Simulation summary

Calculations on the N_O defect in amorphous InGaZnO₄ with a low mass density of 5.53 g cm⁻³ (at an O site originally bonded to Ga at 1.86 Å, Zn at 1.96 Å, In at 2.11 Å) with DD-PBE0 (remark: a learned potential made the glass; not checked against measurements, and a related check on crystals missed; a single hole may be bound too weakly; one site in one model) yield a U_eff of 0.18 eV.

Calculations on the band of the antisymmetric C-H stretch of CH3 bonded to N (the 3rd highest in wavenumber of 4 such; 2 modes per cell) at the reacting site after the step Hf(NEtMe)4 → Hf(NEtMe)3* + NEtMe* on bare α-quartz SiO2(0001), closed by siloxane bridges (1.4 nm² cell) with r2SCAN+rVV10 (remark: the product may have lower forms) yield a d_avg of the bonds involved in the stretching mode of 1.094 Å and a longitudinal Cartesian force constant between the bonded atoms of 29.4 eV/Å².